Calculated properties

Formula & Space group & System & Method & Mean NN distance [Å] & Slab thickness d between the centres of the outermost atoms [Å] & Shortest interatomic distance [Å] \\
\hline
rhombohedral Al4PdSi & R-3m & (11-20) surface, 4.2 Å film & DFT-r2SCAN & 2.486 & 2.519 & 2.430 \\